Calculated properties

| formula | symmetry | case | functional | remark | surface formation energy [J m⁻²] |
|---|---|---|---|---|---|
| Nb4CuGaC2 | P-6m2 | (11-20) surface, 6.2 Å film | HSE06 hybrid DFT | doubtful: it includes the strain energy of another functional's geometry | 2.57 |
| AgTeF6 | Fm-3m | (110) facet, 9.1 Å thin film | r2SCAN+SOC | doubtful: it includes the strain energy of another functional's geometry | 0.21 |